{"formula": "Sr4MgIn3", "sg": "Im-3m, no. 229", "xc": "DFT-r2SCAN", "bulk modulus [GPa]": 28}
{"formula": "NiTiF6", "sg": "R-3, no. 148", "xc": "r²SCAN+U", "bulk modulus [GPa]": 23}
{"formula": "VO(AsO4)", "sg": "Cc", "xc": "DFT-r2SCAN", "bulk modulus [GPa]": 52}
{"formula": "BaSb2B2O7", "sg": "R32, no. 155", "xc": "DFT-r2SCAN", "bulk modulus [GPa]": 83}
{"formula": "LiBS2", "sg": "I-42d, no. 122", "xc": "DFT-r2SCAN", "bulk modulus [GPa]": 74}
{"formula": "SrCu(SeO3)2", "sg": "C2/c, no. 15", "xc": "r²SCAN+U", "bulk modulus [GPa]": 51}
{"formula": "Zr4GaC3", "sg": "P63/mmc", "xc": "DFT-r2SCAN", "bulk modulus [GPa]": 168}
{"formula": "Cd3Zr2O7", "sg": "Cmc21", "xc": "DFT-r2SCAN", "bulk modulus [GPa]": 165}
{"formula": "ZnMn2Te4", "sg": "Fd-3m, no. 227", "xc": "DFT-r2SCAN", "bulk modulus [GPa]": 51}
{"formula": "Fe20Al3B6", "sg": "Fm-3m, no. 225", "xc": "DFT-r2SCAN", "bulk modulus [GPa]": 186}
{"formula": "KTbCdTe3", "sg": "Cmcm, no. 63", "xc": "r²SCAN+rVV10", "bulk modulus [GPa]": 23}
{"formula": "PbCu3Mg3Cd2V6O24", "sg": "P1, no. 1", "xc": "r²SCAN+U", "bulk modulus [GPa]": 97}